Calculated properties

[LAK] RhAlCu2 (Pmm2, No. 25), -3% biaxial strain in (001), no Poisson relaxation: density of states within about 0.2 eV of the Fermi level = 0.359 states/eV per atom
[rev-vdW-DF2] Al6TeSe2S3 (P3m1, No. 156): formation energy = -0.77 eV per atom
[PBEsol] ScCuPb (P-62m, No. 189), +0.8% equibiaxial strain in (10-10): density of states within about 0.2 eV of the Fermi level = 0.221 states/eV per atom, energy relative to the unstrained cell = 1.036 meV/atom, mean in-plane stress, positive in tension = 1.198 GPa
[PBEsol+DMFT] BaPbCoGe2 (I4mm, No. 107): largest lasting moment of a d shell in the paramagnet = 0.313 μB, largest instantaneous moment of a d shell = 1.416 μB, mass enhancement of the quasiparticles = 1.388